DFT results

formula & space group & case & theory & remark & result \\
\hline
GaAl$_4$Zn$_3$ & R-3m & - & MACE-MPA-0 (machine-learned potential) & - & formation energy 0.0 eV per atom \\
chalcopyrite-type ZnSiP$_2$ & - & Na substitutional on Zn, 1 out of 8 & r2SCAN+D3(BJ) & - & substitution energy 2.0 eV \\
Ni$_6$MnSb & P-6m2 & Ag substitutional on Ni (site 2 of 2), 1 out of 18 & HSE06 & not the ground state; doubtful: it includes the strain energy of another functional's geometry & substitution energy 0.9 eV \\
MoTaV$_2$S$_8$ & P-6m2 & I substitutional on S (site 4 of 4), 1 out of 24 & LDA & - & density of states within about 0.4 eV of the Fermi level 0.456 states/eV per atom; spin polarisation near the Fermi level -13.57 %; net spin moment of the cell 4.273 μB; largest spin moment on one atom 0.772 μB \\
VSbO$_5$ & C2/c & Bi substitutional on Sb, 1 out of 4 & r2SCAN & - & lattice constant a 7.146 Å; lattice constant b 8.695 Å; lattice constant c 7.269 Å; mean distance from the doped site to its 6 nearest neighbours 2.093 Å; change in volume per atom 2.177 % \\
PtEuGe (001) surface & P2$_1$3 & film 6.5 angstroms in thickness & PBEsol & doubtful: the cells may differ in a second way, such as a distortion that only some of them made, so their differences needn't come from the stated change & work function 3.8 eV \\
AgAu$_2$Mg$_2$ (100) surface & P4/mbm & film 11.2 angstroms in thickness & HISS & doubtful: it includes the strain energy of another functional's geometry & surface energy 1.1 J/m² \\
InCu$_2$Pd$_2$ & C2/m & - & SOGGA & - & density of states within about 0.4 eV of the Fermi level 0.379 states/eV per atom \\
Zn$_2$HfSc (110) surface & P4/mmm & film 4.6 angstroms in thickness & r2SCAN & - & mean distance to the nearest neighbour 2.757 Å; distance between the film's outermost nuclei 2.929 Å; shortest distance between two atoms 2.740 Å \\
Pd$_8$Mg (100) surface & I4/mmm & film 8.2 angstroms in thickness & HSE06 & doubtful: it includes the strain energy of another functional's geometry & surface energy 1.6 J/m² \\
Al$_3$In$_2$P$_3$As$_2$ (010) surface & Imm2 & film 8.1 angstroms in thickness & HSE06 & - & ionization energy 5.6 eV \\
Ru$_3$Nb$_2$Y & P4/mmm & neutral Ru-on-Nb antisite defect, cell size N$_{atoms}$ = 24 & r2SCAN+D3(BJ) & - & density of states within about 0.4 eV of the Fermi level 0.794 states/eV per atom \\